{"compound": "AuAlTe2", "space_group": "I-42d, No. 122", "method": "DFT (r2SCAN)", "electron effective mass [m_0]": 0.07}